Simulation summary

| formula | space group | method | mean atomic volume [Å³ per atom] |
|---|---|---|---|
| monoclinic Y15Fe4ScTa4O40 | Pm | r²SCAN+U | 13.0 |
| rhombohedral Ba6Ni3Sc2IrO18 | R-3m | r²SCAN+U | 13.7 |
| monoclinic LaNi2O3(NO2) | P2_1 | r²SCAN+U | 11.8 |
| monoclinic Zn2Sb2S5 | Pm | r²SCAN+rVV10 | 23.2 |